{"formula": "ordered Ta₀.₅Nb₀.₅BO₄", "sg": "No. 119", "xc": "r2SCAN", "total magnetic moment per atom [Bohr magnetons per atom]": 0.00}
{"formula": "Ca2GaSiC6", "sg": "P3m1", "xc": "r2SCAN", "total magnetic moment per atom [Bohr magnetons per atom]": 0.00}
{"formula": "LiBa₂AgAs₂", "sg": "No. 187", "xc": "PBE", "total magnetic moment per atom [Bohr magnetons per atom]": 0.00}
{"formula": "zircon-type scandium orthophosphate", "xc": "r2SCAN", "total magnetic moment per atom [Bohr magnetons per atom]": 0.00}
{"formula": "Cu2Ag7AuAlO2", "sg": "P3m1", "xc": "r²SCAN+rVV10", "total magnetic moment per atom [Bohr magnetons per atom]": 0.00}
{"formula": "HgIn2TaSe2", "sg": "P-6m2", "xc": "r²SCAN+rVV10", "total magnetic moment per atom [Bohr magnetons per atom]": 0.00}
{"formula": "Rb₃OCl", "sg": "No. 63", "xc": "r2SCAN", "total magnetic moment per atom [Bohr magnetons per atom]": 0.00}
{"formula": "Na₆HSe₂Cl", "sg": "No. 225", "xc": "r²SCAN+rVV10", "total magnetic moment per atom [Bohr magnetons per atom]": 0.00}
{"formula": "TlFeSe₂", "sg": "No. 43", "xc": "r²SCAN+rVV10", "total magnetic moment per atom [Bohr magnetons per atom]": 0.00}
{"formula": "ordered Ta₀.₅Nb₀.₅NBr", "sg": "No. 25", "xc": "r²SCAN+rVV10", "total magnetic moment per atom [Bohr magnetons per atom]": 0.00}
{"formula": "Ba₂FeTaO₆ (barium iron tantalate)", "sg": "No. 123", "xc": "r2SCAN", "total magnetic moment per atom [Bohr magnetons per atom]": 0.00}
{"formula": "Li₂LaGeN₂", "sg": "No. 11", "xc": "r²SCAN+rVV10", "total magnetic moment per atom [Bohr magnetons per atom]": 0.00}
{"formula": "Bi3TeI", "sg": "R3m", "xc": "vdW-DF-cx", "total magnetic moment per atom [Bohr magnetons per atom]": 0.00}
{"formula": "Ti₂AsN", "sg": "No. 194", "xc": "r2SCAN", "total magnetic moment per atom [Bohr magnetons per atom]": 0.00}
{"formula": "Cs3LiAuI5", "sg": "Cm", "xc": "r²SCAN+rVV10", "total magnetic moment per atom [Bohr magnetons per atom]": 0.00}
{"formula": "RbHTeO3", "sg": "P1", "xc": "r2SCAN", "total magnetic moment per atom [Bohr magnetons per atom]": 0.00}
{"formula": "BiZnF₆", "sg": "No. 148", "xc": "r²SCAN+rVV10", "total magnetic moment per atom [Bohr magnetons per atom]": 0.00}
{"formula": "Li2SrMgSb2", "sg": "P-3m1", "xc": "r2SCAN", "total magnetic moment per atom [Bohr magnetons per atom]": 0.00}
{"formula": "orthorhombic diarsenic pentoxide", "xc": "r2SCAN", "total magnetic moment per atom [Bohr magnetons per atom]": 0.00}
{"formula": "ordered Hf₀.₂₅Ti₀.₇₅N", "sg": "No. 221", "xc": "r2SCAN", "total magnetic moment per atom [Bohr magnetons per atom]": 0.00}
{"formula": "K₂MgCl₄", "sg": "No. 139", "xc": "r²SCAN+rVV10", "total magnetic moment per atom [Bohr magnetons per atom]": 0.00}
{"formula": "Li₃GaSiO₅", "sg": "No. 33", "xc": "r2SCAN", "total magnetic moment per atom [Bohr magnetons per atom]": 0.00}
{"formula": "Na2MgSiS4", "sg": "C2", "xc": "r²SCAN+rVV10", "total magnetic moment per atom [Bohr magnetons per atom]": 0.00}
{"formula": "W₂ReOs₄BeB₂", "sg": "No. 36", "xc": "r2SCAN", "total magnetic moment per atom [Bohr magnetons per atom]": 0.00}
{"formula": "SbSeBr (antimony selenide bromide)", "sg": "No. 62", "xc": "HSE06", "total magnetic moment per atom [Bohr magnetons per atom]": 0.00}
{"formula": "Mg₃V₂Al₁₈", "sg": "No. 227", "xc": "r2SCAN", "total magnetic moment per atom [Bohr magnetons per atom]": 0.00}
{"formula": "AlSO₂Cl₃", "sg": "No. 2", "xc": "r²SCAN+D4", "total magnetic moment per atom [Bohr magnetons per atom]": 0.00}
{"formula": "ordered ZrCd₀.₅Zn₀.₅Al₂", "sg": "No. 123", "xc": "r2SCAN", "total magnetic moment per atom [Bohr magnetons per atom]": 0.00}
{"formula": "Be₂AlCN", "sg": "No. 160", "xc": "r2SCAN", "total magnetic moment per atom [Bohr magnetons per atom]": 0.00}
{"formula": "Ga₂GeTe", "sg": "No. 122", "xc": "r²SCAN+rVV10", "total magnetic moment per atom [Bohr magnetons per atom]": 0.00}
{"formula": "LaRh4Al6", "sg": "P-6m2", "xc": "r2SCAN", "total magnetic moment per atom [Bohr magnetons per atom]": 0.00}
{"formula": "RbInP₂S₆", "sg": "No. 149", "xc": "HSE06", "total magnetic moment per atom [Bohr magnetons per atom]": 0.00}